Simulation summary

With DFT-r2SCAN, we obtain for ZnSnO3 [R32] an elastic Debye temperature of 446.6 K.
Calculations on LaTaO4 [P2/c] with DFT-PBEsol yield an elastic Debye temperature of 395.2 K.
With SevenNet-0+D3(BJ) (machine-learned potential), we obtain for Al5AsSb4 [Imm2] an elastic Debye temperature of 238.5 K.
With GFN1-xTB (tight binding), we obtain for ordered In0.75Al0.25N [#6] an elastic Debye temperature of 318.1 K.
With SevenNet-0+D3(BJ) (machine-learned potential), we obtain for GaAl2B3N6 [Cm] an elastic Debye temperature of 869.1 K.
With DFT-PBEsol, we obtain for PbSb2O6 [#146] an elastic Debye temperature of 267.6 K.
With vdW-DF, we obtain for HfNbC2 [#123] an elastic Debye temperature of 621.7 K.
Experiment gives NbN (phase not stated) a Debye temperature of 309 K. With DFT-PBE, we obtain for δ′-NbN an elastic Debye temperature of 727.3 K.
With PBEsol+U, we obtain for Li2S [#194] an elastic Debye temperature of 464.4 K.
With DFT-PBEsol, we obtain for BaLaAlO4 [#107] an elastic Debye temperature of 463.8 K.
With PET-OMAD-S (machine-learned potential), we obtain for CSi9 [#44] an elastic Debye temperature of 621.3 K.
With EAM (force field), we obtain for PtAu [#187] an elastic Debye temperature of 180.4 K.